| formula | case | theory | remark | result |
|---|---|---|---|---|
| the aqueous cleavage of the Zr-N bond of Zr(OH)3-NH2 (a cluster model of the oxidised surface of a nitride of Zr) by acid hydrolysis with H3O⁺ | 3 further explicit waters, etchant at 1 mol/L, hydrolysis | ωB97M-V/C-PCM//B3LYP-D4 | this method missed its lab check; the change with temperature is unreliable; the metal has fewer neighbors than in many solids, so may react far more easily than its film; the metal may hold too few waters; ωB97M-V's barriers on metals are below measured ones | log10 of the per-bond transition state theory rate in s⁻¹ at 80 °C in 1 M etchant 2.2; log10 of the per-bond transition state theory rate in s⁻¹ at 160 °C in 1 M etchant 4.2 |
| the aqueous cleavage of the Si-N bond of Si(NH2)3-NHSi(NH2)3 (a cluster model of silicon nitride) by H3PO4 | 3 further explicit waters, etchant at 1 mol/L, associative path | LC-ωPBE-D3(BJ)/SMD//B3LYP-D4 | this method missed its lab check; the change with temperature is unreliable; probably overstates the barrier, as another protonated group would leave first; ωB97M-V's Si-N barriers are far below those from measured etch rates | log10 of the per-bond transition state theory rate in s⁻¹ at 80 °C in 1 M etchant 8.9; log10 of the per-bond transition state theory rate in s⁻¹ at 160 °C in 1 M etchant 9.7 |
| aqueous cleavage of the Ga-O bond of Ga(OH)2(H2O)-OZn(OH)(H2O)2 (a cluster model of an oxide of In, Ga, Zn or Sn, such as IGZO or ITO) by F⁻ | 3 extra explicit H2O, [etchant] = 1 M, incoming ligand coordinates to the metal first | r²SCAN-D4/SMD//B3LYP-D4 | this method missed its lab check; the change with temperature is unreliable; the metal has fewer neighbors than in many solids, so may react far more easily than its film; the metal may hold too few waters; ωB97M-V's barriers on metals are below measured ones; forms with a further bridge, which can be much lower, were left out | log10 of the per-bond transition state theory rate in s⁻¹ at 80 °C in 1 M etchant 8.8 |
| the aqueous cleavage of the Si-Si bond of SiHF-Si on an edge of a ten-atom cage cut from silicon and capped with H, as on a (100) face (a cluster model of silicon) by HF2⁻ | 3 further explicit waters, etchant at 1 mol/L, associative path | LC-ωPBE-D3(BJ)/SMD//B3LYP-D4 | this method missed its lab check; the change with temperature is unreliable; B3LYP-D4 and ωB97M-V disagree, so the saddle may be misplaced | log10 of the per-bond transition state theory rate in s⁻¹ at 80 °C in 1 M etchant -2.2 |
| the aqueous cleavage of the Si-N bond of Si(OH)3-NH2 (a cluster model of silicon nitride) by OH⁻ | 3 further explicit waters, etchant at 1 mol/L, associative path | PBE0-D3(BJ)/SMD//B3LYP-D4 | this method missed its lab check; the change with temperature is unreliable; ωB97M-V's Si-N barriers are far below those from measured etch rates | log10 of the per-bond transition state theory rate in s⁻¹ at 80 °C in 1 M etchant 4.6 |
| Si(NHSiH3)(NH2)2-NHSiH3 + H2O reaction in aqueous solution (Si–N cleavage, silicon nitride cluster model) | microsolvated by 3 additional waters, in pure water, associative channel | r²SCAN-D4/SMD//B3LYP-D4 | this method missed its lab check; the change with temperature is unreliable; ωB97M-V's Si-N barriers are far below those from measured etch rates | log10 of the Eyring rate constant per bond (s⁻¹) in pure water at 80 °C 1.2; log10 of the Eyring rate constant per bond (s⁻¹) in pure water at 160 °C 1.8 |
| aqueous-phase reaction of H3PO4 with the borosilicate glass cluster model SiF3-OB(OH)3⁻ that breaks the Si–O bond | associative pathway, 3 additional explicit waters, etchant concentration 1 mol/L | LC-ωPBE-D3(BJ)/SMD//B3LYP-D4 | this method missed its lab check; the change with temperature is unreliable | log10 of the per-bond transition state theory rate in s⁻¹ at 80 °C in 1 M etchant 7.9; log10 of the per-bond transition state theory rate in s⁻¹ at 160 °C in 1 M etchant 6.5 |
| OH⁻-mediated Si–O bond breaking with N(CH3)4⁺ participation in the SiO2 model compound Si(OH)2F-OSi(OH)3 in water | reactants plus 3 explicit H2O, preformed etchant complex conc. 1 M, associative mechanism | r²SCAN-D4/SMD//B3LYP-D4 | this method missed its lab check; the change with temperature is unreliable | base-10 logarithm of the per-bond Eyring rate in s⁻¹ at 80 °C and a pre-associated etchant concentration of 1 mol L⁻¹ 5.9 |